DFT results

According to one-shot HSE06 on r²SCAN+rVV10 orbitals and geometries, a free-standing ZrO2 slab (parent phase: tetragonal P42/nmc, orientation: (110), cation layers: 7) (bare slab, Miller indices for a 3.6 × 3.6 × 5.2 Å cell) (remark: not checked against measurements; it may have no barrier to the lower form; only metastable; the k-mesh can miss a band edge) has an electron affinity E_vac − EC (bulk EC, avg. of both faces) of 3.04 eV.
At the one-shot HSE06 on r²SCAN+rVV10 orbitals and geometries level, a free-standing (110) film of 8 cation layers cut from monoclinic (P21/c) Hf0.5Zr0.5O2 (Hf and Zr in alternate planes, at -1.5% biaxial strain, bare) (remark: not checked against measurements; the k-mesh can miss a band edge) shows an electron affinity Eea of the termination with the higher vacuum energy, using the bulk conduction band edge of 1.33 eV and an E_vac − E_CBM(bulk) at the face with the lower vacuum level of 1.28 eV.
According to r²SCAN+rVV10, a free-standing (001) film of 6 cation layers cut from monoclinic (P21/c) HfO2 (with 1 × (3 O replaced by 2 N) on each face per 26 Å² cell) (remark: not checked against measurements; the k-mesh can miss a band edge) has an electron affinity E_vac − EC (bulk EC, avg. of both faces) of 3.54 eV.